{"formula": "Al2O3 (amorphous, 7.2 surface OH per nm²)", "case": "surface O atom (bonded to 2 Al, and to C of the adsorbate; 1.9 Å below the adsorbate-free surface's top heavy atom) beside intact adsorbed CF2, surface coverage 0.90 nm⁻²", "xc": "r²SCAN+rVV10", "remark": "one small patch, and a learned potential made the glass; the surface is metastable, as it has a lower form; at best metastable, as a reacted form is lower; a bond of the surface opens", "min. O-Al bond distance [Å]": 1.84, "O-Al bond length (max) [Å]": 1.88, "length of the O-C bond to the adsorbed species [Å]": 1.37}